Computed values

At the r2SCAN meta-GGA level, AlZn2 in P63/mmc, no. 194 shows a heat of formation of 0.02 eV/atom.
According to r2SCAN meta-GGA, BeLa2Mg2Si3 in Amm2, no. 38 has a heat of formation of -0.57 eV/atom.
According to r2SCAN meta-GGA, In4Sr in I4/mmm, no. 139 has a heat of formation of -0.41 eV/atom.
According to r2SCAN meta-GGA, Tl4(OH)Cl3 in P1 has a heat of formation of -1.06 eV/atom.
According to r2SCAN meta-GGA, AsCsHg in Cmcm, no. 63 has a heat of formation of -0.45 eV/atom.
At the r2SCAN meta-GGA level, NaLi(NO3)2 in R-3 shows a heat of formation of -1.01 eV/atom.
At the r2SCAN meta-GGA level, MgN4Ti3 in R-3m, no. 166 shows a heat of formation of -1.74 eV/atom.
At the r2SCAN meta-GGA level, Mg2CuAl3 in P63/mmc shows a heat of formation of -0.12 eV/atom.
At the DFT (PBEsol) level, C15 Laves phase BaRh2 shows a heat of formation of -0.10 eV/atom.
According to r2SCAN+rVV10, Te2TlY in R3m, no. 160 has a heat of formation of -1.22 eV/atom.
At the HSE06 hybrid DFT level, AsISr2 in R-3m, no. 166 shows a heat of formation of -1.61 eV/atom.
According to r2SCAN meta-GGA, Au3Ge5Ra2 in Ibam, no. 72 has a heat of formation of -0.42 eV/atom.
At the r2SCAN+rVV10 level, Sc3Be2Si2As in P-6m2 shows a heat of formation of -0.84 eV/atom.
According to r2SCAN meta-GGA, ISY2 in R-3m, no. 166 has a heat of formation of -1.54 eV/atom.
According to r2SCAN meta-GGA, Pa2HfIn4 in P4/mbm has a heat of formation of 0.02 eV/atom.
At the HSE06 hybrid DFT level, Pb2InNbO6 (PIN) in Amm2, no. 38 shows a heat of formation of -1.79 eV/atom.